Simulation summary

According to HSE06 hybrid DFT, a neutral Se monovacancy (next to 2 Cr and 1 Se) in CrAuSe₄ [P2/m] (24-atom cell) has a calculated maximum bandgap in the neighbourhood of the Fermi energy of 0.275 eV, a calculated energy gap between occupied and unoccupied states of 0.275 eV, a total magnetic moment per cell of 0.000 μB and a maximum atom-resolved spin moment of 3.238 μB.

At the r²SCAN+rVV10 level, a Cr dopant on a Te site (6-fold site) in Te₄O₉ [R3̄] (1 in 8) shows a calculated maximum bandgap in the neighbourhood of the Fermi energy of 1.564 eV and a calculated energy gap between occupied and unoccupied states of 1.564 eV.

At the rVV10 level, a Te dopant on a S site (site 2 of 3) in Ga₆Al₂Se₅S₃ [P3m1] (1 in 9) shows a calculated maximum bandgap in the neighbourhood of the Fermi energy of 0.821 eV and a calculated energy gap between occupied and unoccupied states of 0.821 eV.

At the HSEsol level, a neutral P interstitial in CrPO₄F [C2/c] (28-atom cell) shows a calculated maximum bandgap in the neighbourhood of the Fermi energy of 3.065 eV, a calculated energy gap between occupied and unoccupied states of 3.065 eV, a total magnetic moment per cell of 13 μB and a maximum atom-resolved spin moment of 3.315 μB.

According to HSE06 hybrid DFT, a neutral Al-on-In antisite (site 4 of 4) in In₄GaAl₂As₇ [R3m] (42-atom cell) has a calculated maximum bandgap in the neighbourhood of the Fermi energy of 0.803 eV and a calculated energy gap between occupied and unoccupied states of 0.803 eV.

At the r2SCAN meta-GGA level, ordered ZnS₀.₂₅Te₀.₇₅ [Amm2] shows a calculated maximum bandgap in the neighbourhood of the Fermi energy of 0.962 eV and a calculated energy gap between occupied and unoccupied states of 0.962 eV.

At the HSE06 hybrid DFT level, As substituting for Se (next to 1 Rh and 2 Sb) in a sheet of RhSbSe4 (1 in 24) shows a calculated maximum bandgap in the neighbourhood of the Fermi energy of 0.566 eV and a maximum atom-resolved spin moment of 0.104 μB.

At the DD-PBE0 level, Mg3Cd2Zn3S8 [Pm] shows a calculated maximum bandgap in the neighbourhood of the Fermi energy of 3.371 eV and a calculated energy gap between occupied and unoccupied states of 3.371 eV.

According to DD-r²SCANH, a neutral O monovacancy (site 7 of 7) in ThTa₂O₇ [P1̄] (40-atom cell) (remark: doubtful) has a calculated maximum bandgap in the neighbourhood of the Fermi energy of 2.654 eV.

According to r2SCAN meta-GGA, a Se dopant on an As site in AlB₃P₃As [Pm] (1 in 8) has a calculated maximum bandgap in the neighbourhood of the Fermi energy of 0.475 eV and a calculated energy gap between occupied and unoccupied states of 0.000 eV.

At the HISS level, Ga substituting for In in CaInO2Cl [C2/m] (1 in 6) shows a calculated maximum bandgap in the neighbourhood of the Fermi energy of 5.391 eV and a calculated energy gap between occupied and unoccupied states of 5.391 eV.

According to HSE06 hybrid DFT, a Nb dopant on a Cu site in CuBC₄N₄ [P4̄3m] (1 in 4) has a calculated maximum bandgap in the neighbourhood of the Fermi energy of 2.167 eV and a calculated energy gap between occupied and unoccupied states of 1.608 eV.